{"formula": "ScLiI4", "sg": "P2/m", "xc": "optB88-vdW", "remark": "doubtful", "reciprocal of the direction-averaged inverse hole effective mass [m₀]": 0.932}
{"formula": "GaVO3", "sg": "R-3", "xc": "MS-B86bl", "magnetic moment per atom [Bohr magnetons per atom]": 0.40}
{"formula": "Ge2MgS2Te", "sg": "P3m1", "xc": "r2SCAN", "electron band mass [m₀]": 0.33}
{"formula": "ZnAu2Ni", "sg": "Pmmm", "xc": "HSE06", "DOS near EF (about ±0.2 eV) [states/eV per atom]": 0.348, "avg. Fermi velocity vF [10⁵ m/s]": 8.460}
{"formula": "BiPb4Au4Sb3", "sg": "P-43m", "xc": "HSE06", "bulk modulus B0 [GPa]": 67}
{"formula": "Y2S2Se", "sg": "R-3m", "xc": "r2SCAN+D3(BJ)", "ρ [g/cm^3]": 4.037, "⟨dNN⟩ [Å]": 2.701, "Y–neighbour distance averaged over the 6 closest atoms [Å]": 2.818}
{"formula": "V2W2Si3Ge", "sg": "Pm", "case": "on the lattice of W2Ti2Si3Ge", "xc": "HSE06", "theoretical band gap [eV]": 0.00}
{"formula": "Pb2TlKCl6", "sg": "R3", "xc": "PBEsol", "c13 [GPa]": 19.19, "c33 [GPa]": 21.04, "c44 [GPa]": 8.27, "Poisson's ratio νH in the Hill approximation": 0.384, "longitudinal wave speed cL in a polycrystal [km/s]": 2.587, "polycrystalline shear wave velocity [km/s]": 1.123}